Q: What does r²SCAN give for SrHg (Pm-3m)?
A: The ε′(633 nm) is -9.6 and the ε″(633 nm) is 7.3.

Q: What does r²SCAN give for Mg2IrCu (P4/mmm)?
A: The ε′(633 nm) is -4.7 and the ε″(633 nm) is 14.

Task: estimate the r2SCAN+rVV10 result for Y6Bi2SbTe3 (No. 12).
Answer: ε′(633 nm) 7.8 and ε″(633 nm) 5.3

Task: estimate the r²SCAN result for Mg2RhGe (No. 160).
Answer: ε′(633 nm) -5.7 and ε″(633 nm) 12

Q: What does r2SCAN+rVV10 give for ZnInSb (No. 62)?
A: The ε′(633 nm) is 1.1 and the ε″(633 nm) is 53.

Task: estimate the r²SCAN result for MgRh2Cu (No. 12).
Answer: ε′(633 nm) -9.4 and ε″(633 nm) 20

Task: estimate the r²SCAN result for Sr2AgGa3 (No. 69).
Answer: ε′(633 nm) -11 and ε″(633 nm) 9.1

Task: estimate the r²SCAN result for Au2MnAl (No. 225).
Answer: ε′(633 nm) -6.6 and ε″(633 nm) 9.2